The (011) facet of Br$_3$CdRb in No. 62 (top layer Br, then Cd) was studied in r2SCAN+rVV10, where its calculated electronic band gap of the surface equals 3.24 eV.
Within DFT-r2SCAN, the (111) facet of FeGa$_3$ in No. 136 (top layer half a plane of Ga, then Ga) is found to have a calculated electronic band gap of the surface of 0.00 eV.
Within r2SCAN+rVV10, the (100) surface of KAgSe in P4/nmm (ending in half a plane of KAgSe over KAgSe) is found to have a calculated electronic band gap of the surface of 0.91 eV.
The (21-34) facet of In$_6$O$_{12}$Te in No. 148 (top layer O, then In$_6$TeO$_{10}$) was studied in DFT-r2SCAN, where its calculated electronic band gap of the surface equals 0.61 eV.
The (010) facet of β-Al$_2$O$_5$Ti (top layer 2 O, then 2 Al) was studied in DFT-r2SCAN, where its calculated electronic band gap of the surface equals 3.26 eV.
Within DFT-r2SCAN, the (001) surface of Mg2C3 in Pnnm (ending in Mg2C3 over Mg2C3) is found to have a calculated electronic band gap of the surface of 1.55 eV.
The (101) facet of high-temperature monoclinic BiO$_4$P (top layer O, then O and BiP) was studied in DFT-r2SCAN, where its calculated electronic band gap of the surface equals 3.67 eV.
The (001) facet of Y-211 (BaCuO$_5$Y$_2$) (top layer Ba, then O) was studied in DFT-r2SCAN, where its calculated electronic band gap of the surface equals 1.45 eV.
The (010) facet of Ca$_2$MgSb$_2$ in No. 36 (top layer Ca, then Sb) was studied in r2SCAN+rVV10, where its calculated electronic band gap of the surface equals 0.81 eV.
The (010) facet of LiO$_3$Ta in No. 62 (top layer half a plane of Li, then O) was studied in DFT-r2SCAN, where its calculated electronic band gap of the surface equals 3.18 eV.
Within DFT-r2SCAN, the (100) facet of MgO$_3$Sn$_2$ in No. 62 (top layer O, then MgSn and Sn) is found to have a calculated electronic band gap of the surface of 1.06 eV.
The (011) facet of CrO$_7$P$_2$Sr in No. 14 (top layer Sr, then half a plane of O, Cr and O) was studied in r2SCAN+U, where its calculated electronic band gap of the surface equals 2.42 eV.
The (10-10) surface of Cs2NaC6N9 in P63/m (ending in N over Cs2C2N2) was studied in DFT-r2SCAN, where its calculated electronic band gap of the surface equals 4.73 eV.
The (111) surface of PrVO3 in P21/c (ending in 4 O over O) was studied in r2SCAN+U (remark: 4f levels left out), where its calculated electronic band gap of the surface equals 1.23 eV.
The (001) facet of AgO$_6$Y$_3$ in No. 2 (top layer half a plane of Ag, then O) was studied in DFT-r2SCAN, where its calculated electronic band gap of the surface equals 0.79 eV.
Within r2SCAN+U, the (01-12) facet of mikasaite (Fe$_2$O$_{12}$S$_3$) (top layer half a plane of O, then O) is found to have a calculated electronic band gap of the surface of 2.17 eV.